Simulation summary

When the complex formed by a Be dopant on a Ga site and an As-on-Ga antisite in GaAs (charge 0, spin 1/2, about Cs symmetry, nucleus: As with 1 Be at 2.29 Å, 2 Ga at 2.47 Å and 1 As at 2.54 Å, 4.31 Å from the atom with the most spin) is calculated with r2SCAN on HSE06 geometries, the eQV_zz/h at the ⁷⁵As nucleus is 146 MHz and the spin density integrated over the atom's Voronoi cell is 0.178 electrons.